Computed values

r²SCAN+U+rVV10 run on KUVCl6 (space group P-31c) finished: net magnetization = 0.26 T
r²SCAN+rVV10 run on Na3Li3MgBr8 (space group R-3m) finished: ab-plane effective electron mass = 0.35 m₀, m_e*[001] = 0.34 m₀
r²SCAN+U+rVV10 run on MnInBr3 (space group Pnma) finished: largest sphere-integrated spin magnetisation = 4.52 μ_B, splitting between spin-up and spin-down bands averaged over the top 1 eV of filled states = 0.008 eV, average spin splitting in the lowest 1 eV of unoccupied states = 0.005 eV, energy of the most stable non-altermagnetic spin configuration with respect to the most stable altermagnetic one = 0.2 meV per magnetic atom
r²SCAN run on U2RuGa8 (space group P4/mmm) finished: mean Bader charge on uranium atoms = 1.21 e, mean Bader charge on ruthenium atoms = -0.94 e, mean Bader charge on gallium atoms = -0.18 e